When an O atom (neighbours Ga at 1.84 Å (which has 4 O), Ga at 1.88 Å (5 O), In at 2.17 Å (5 O)) in amorphous InGaZnO_x (In/Ga/Zn molar ratio 1/3/2) (melt-quench model no. 7, without defects, 1 eV smearing, energy calibration from the experimental ZnO peak position) is calculated with r2SCAN with half a core hole (remark: not checked against measurements; a learned potential made the glass), the cross section at the 1st of 4 maxima in the O K-edge NEXAFS spectrum is 0.99 Mb, the maximum cross-section σ_max of O K-edge absorption peak 2 of 4 is 1.29 Mb, the O K-edge XANES peak cross-section (peak 3 of 4) is 0.84 Mb and the O K-edge XAS peak cross-section (peak 4 of 4) is 0.44 Mb. When (V_S + N) near the interface of monolayer MoS₂ with an overlying amorphous Al₂O₃ film (d = 1.5 Å from interface 1 into ML MoS₂) is calculated with HSE06+D3(BJ) (remark: one site in one model; this method missed its lab check), the trap energy above the valence band of 1L MoS₂, +1/0 transition is 0.23 eV and the trap energy above the valence band of 1L MoS₂, 0/-1 transition is 0.87 eV. When an adlayer of PtCp on Pt(111) (1.69 nm² cell) is calculated with r2SCAN+rVV10//rev-vdW-DF2 (remark: not checked against measurements; lies above a mixture of thinner and denser layers in rev-vdW-DF2), the average formation energy per adsorbate at a coverage of 1.8 nm⁻², relative to bulk Pt and gas-phase CH₄ and H₂ is 5.71 eV and the average formation energy per adsorbate at a coverage of 3.0 nm⁻², relative to bulk Pt and gas-phase CH₄ and H₂ is 5.89 eV. We ran ωB97M-V/C-PCM//B3LYP-D4 on the aqueous cleavage of the Si-O bond of Si(OSiH3)2(SiH3)-OSiH3 (a cluster model of silicon's native oxide) by H3PO4 (3 additional explicit water molecules, 1 M etchant, associative mechanism) (remark: this method missed its lab check) and found that its overall free-energy barrier ΔG‡ (25 °C, largest climb from the reactants or any earlier minimum) is 84.4 kJ mol⁻¹ and its log10 of the pseudo-first-order Eyring rate constant per bond in s⁻¹ at 25 °C and 1 mol/L etchant is -2.0. When oxygen interstitial close to the amorphous HfO₂/amorphous InGaZn₄O₇ interface (within amorphous InGaZn₄O₇, 0.5 Å off interface 1, attached to 2 O in charge state q = +2, to 2 Hf and 1 Zn in charge state q = -2) is calculated with HSE06 hybrid DFT (remark: one site in one model; shallow levels aren't counted; includes a wider rearrangement of the stack; the defect moves or rebonds away from this site; its depth differs with its charge), the q(EF = E_VBM), a-InGaZn₄O₇ is 2 e and the stable charge state with the Fermi level at the conduction band minimum of a-InGaZn₄O₇ is -2 e. When an O atom (bonded to 2 In and 1 Ga at 1.91 to 2.13 Å) in amorphous InGaZnO_x (In/Ga/Zn molar ratio 4/1/1) (pristine, quenched model 5) is calculated with HSE06 on r2SCAN geometries (remark: such values missed their lab check; a learned potential made the glass), the oxygen-17 quadrupolar coupling C_Q is 5.57 MHz. We ran RPBE on r2SCAN geometries on vacancy-assisted manganese migration in Os-Al compound OsAl (Pm3̄m) (on the Al sublattice, in a pair with one Al vacancy) (remark: the same calculation in r2SCAN missed its lab check) and found that its activation energy of diffusion at a fixed vacancy concentration is 4.53 eV. We ran r2SCAN meta-GGA on an extra Ag atom in amorphous Zr41Si11N48 (relaxed from the largest voids, mean over sites) (remark: not checked against measurements; a learned potential made the glass) and found that its solution energy relative to bulk Ag is 1.18 eV. When the Al-Re compound Al₆Re (Cmcm) (exactly stoichiometric) is calculated with RPBE + transition-state theory with r2SCAN vibrations (remark: the same calculation in r2SCAN missed its lab check on diffusion in compounds; a lower path may exist), the activation energy for net-transport (non-tracer) diffusion of Al along the c axis at 300 °C is 1.48 eV, the base-10 logarithm of the net-transport diffusion coefficient of aluminum along [001], as distinct from its tracer value, in cm²/s at 100 °C is -22.1, the base-10 logarithm of the net-transport diffusion coefficient of aluminum along [001], as distinct from its tracer value, in cm²/s at 300 °C is -15.1 and the base-10 logarithm of the net-transport diffusion coefficient of aluminum along [001], as distinct from its tracer value, in cm²/s at 400 °C is -13.2. We ran optB86b-vdW on r2SCAN geometries on germanium at an interstitial site (Geᵢ) in TaN (tantalum nitride) (P6̄m2) (remark: not checked against measurements; it pushes an atom of N off its site) and found that its solution energy of Ge relative to bulk Ge is 9.85 eV. When a fluorine–hydrogen defect pair (F_O–Hᵢ) in ZnO (zinc oxide) (total spin moment of 1 μB in the +1 charge state and 0 μB in the 0 charge state) is calculated with HISS (remark: one charge is never the lowest (negative U); the pair isn't bound at some charges), the mass-weighted lattice relaxation ΔQ between the +1 and 0 charge states is 5.14 amu^½ Å and the max. atomic displacement, +1/0 is 1.02 Å. We ran DFT (PBEsol) on Ta diffusion along the Mo(110)/Ti-terminated TiN(111) coincidence interface (coincidence-site match of 14:13 surface cells, θ = 0.8°, TiN strain 0.2%, -2.7%) (remark: the same calculation in r2SCAN missed its lab check; an idealized interface) and found that its Ea along [1̄11], with any defect formation energy included is 4.34 eV, its Ea along [11̄2], with any defect formation energy included is 4.34 eV, its activation energy in the easiest direction minus the bulk value is 0.05 eV and its effective boundary activation energy with segregation, Qgb + E_seg, minus the bulk activation energy (lowest-Q direction) is 0.12 eV. We ran RPBE//r2SCAN+rVV10 on the reaction O(g) → O(surface) on initially bare ZrN(100), after adsorbing 9.5 O per nm² (0.84 nm² cell) (remark: not checked against measurements; a rebuilt layer, which a real surface needn't reach; the slab may be too thin) and found that its mean reaction energy between zero coverage and this coverage is -6.48 eV. We ran r2SCAN with half a core hole on an O atom (neighbours Zn at 2.04 Å (which has 5 O), In at 2.07 Å (4 O), In at 2.12 Å (5 O), Zn at 2.14 Å (5 O); 2.73 Å from the defect) at an O vacancy (charge 0; the missing O was bonded to 2 In and 1 Zn; nearest metals In at 1.7 Å, In at 2.2 Å, Zn at 2.4 Å, In at 3.0 Å and In at 3.1 Å) in amorphous In-Ga-Zn oxide (In:Ga:Zn = 2:1:3) (remark: such values missed their lab check; a learned potential made the glass) and found that its ΔE_onset (O K-edge XAS, relative to the same atom without the defect) is -0.76 eV and its O K-edge NEXAFS centroid shift referenced to the same atom without the defect is -0.10 eV. When R3m InGaZnO₄ with 11.1% of the Ga atoms replaced by Re (1.4×10²¹ cm⁻³) (crystal with separate Ga and Zn layers, neutral dopants in a periodic supercell, undoped r2SCAN lattice parameters, Cs site symmetry, without SOC) is calculated with TASK on r2SCAN geometries (remark: not checked against measurements; another form is close in energy, and other methods may prefer it), the net magnetic moment per dopant is 4 Bohr magnetons, the local magnetization on Re is 3.11 Bohr magnetons and the magnetic moment on the atoms neighboring Re is 0.24 Bohr magnetons. We ran r2SCAN+rVV10 on the reaction Zn(C2H5)2(g) → ZnC2H5* + C2H5* (dissociative adsorption; ZnC2H5 goes to the As atom and C2H5 to the Al atom) at two bonded surface atoms (bare Al and bare As) on adsorbate-free AlAs(110) (lateral cell size 1.36 nm²) (remark: not checked against measurements) and found that its E_ads before reaction (negative = bound) is -1.40 eV and its final-state energy referenced to the separated reactants is -1.78 eV.